1. unimolecular decomposition of the free AsHF₂ cation to F + AsHF⁺: ωB97M-V//ωB97X-D3(BJ) (remark: not checked against measurements) dissociation energy D_0 2.89 eV
2. gas-phase dissociation RhCp(CO)(N2)⁺ → RhCp(N2)⁺ + CO: ωB97M-V//ωB97X-D3(BJ) (remark: not checked against measurements; far from the other functionals) dissociation energy D_0 1.54 eV
3. gas-phase dissociation Ir(EtCp)(C2H4)2⁻ → Ir(C2H4)2 + EtCp⁻: ωB97M-V//ωB97X-D3(BJ) (remark: not checked against measurements; the ion is at best metastable) dissociation energy D_0 1.52 eV
4. the gas-phase dissociation GaCl(OiPr)⁻ → GaCl + OiPr⁻: ωB97M-V//ωB97X-D3(BJ) (remark: not checked against measurements) dissociation energy D_0 2.50 eV
5. gas-phase dissociation GaMe2⁺ → GaMe⁺ + CH3: ωB97M-V//ωB97X-D3(BJ) (remark: not checked against measurements) dissociation energy D_0 3.30 eV
6. gas-phase dissociation Ta(O)H(OiPr)2⁺ (rearranged) → TaO(OiPr)2 + H⁺: ωB97M-V//ωB97X-D3(BJ) (remark: not checked against measurements) dissociation energy D_0 9.74 eV
7. the gas-phase dissociation HfCl3(NC4H8)⁺ → HfCl3 + NC4H8⁺ (rearranged), ligand: pyrrolidino: ωB97M-V//ωB97X-D3(BJ) (remark: not checked against measurements) dissociation energy D_0 1.15 eV
8. the gas-phase dissociation ZrCpCl⁺ → ZrCl⁺ + Cp: ωB97M-V//ωB97X-D3(BJ) (remark: not checked against measurements) dissociation energy D_0 5.29 eV
9. unimolecular decomposition of the free GeH₂(CF₃) cation to H + GeH(CF₃)⁺: ωB97M-V//ωB97X-D3(BJ) (remark: not checked against measurements) dissociation energy D_0 3.31 eV
10. gas-phase dissociation RuEt(CO)⁻ → Ru(CO) + C2H5⁻: ωB97M-V//ωB97X-D3(BJ) (remark: not checked against measurements; unsure, as CCSD(T) disagrees; a ground state's spin is unsure) dissociation energy D_0 3.35 eV
11. gas-phase dissociation InMe2(NH3)⁺ → InMe(NH3)⁺ + CH3: ωB97M-V//ωB97X-D3(BJ) (remark: not checked against measurements) dissociation energy D_0 2.86 eV
12. the gas-phase dissociation Rh(OH)3⁻ → Rh(OH)2 + OH⁻: ωB97M-V//ωB97X-D3(BJ) (remark: not checked against measurements) dissociation energy D_0 3.07 eV
13. the gas-phase dissociation SiH2(NCMe)⁻ (in loosely held pieces) → SiH(NCMe) + H⁻, NCMe: acetonitrile: ωB97M-V//ωB97X-D3(BJ) (remark: not checked against measurements) dissociation energy D_0 3.01 eV
14. gas-phase dissociation CuF(dmap)⁺ → CuF⁺ + dmap, dmap: 1-dimethylamino-2-propoxo: ωB97M-V//ωB97X-D3(BJ) (remark: not checked against measurements; a ground state's spin is unsure; the ion is at best metastable) dissociation energy D_0 5.14 eV
15. gas-phase dissociation TeH(vinyl)⁺ → Te(vinyl)⁺ + H: ωB97M-V//ωB97X-D3(BJ) (remark: not checked against measurements) dissociation energy D_0 2.72 eV
16. gas-phase dissociation C7F8⁺ → C7F7⁺ (SMILES F[C](F)c1c(F)c(F)c(F)c(F)c1F) + F, parent molecule: octafluorotoluene: ωB97M-V//ωB97X-D3(BJ) (remark: not checked against measurements) dissociation energy D_0 2.83 eV